With LDA, we obtain for Sn2SiS4 (P21/c) (+1.5% uniaxial strain along [010]) a directionally averaged hole effective mass (harmonic mean) of 1.325 m₀.
With r²SCAN, we obtain for InGaAl2N4 (Pm) a lowest zone-center optical phonon frequency (negative if imaginary) of 120.5 cm⁻¹, an ε∞ (isotropic average) of 5.144 and a polarization-averaged long-wavelength refractive index of 2.268.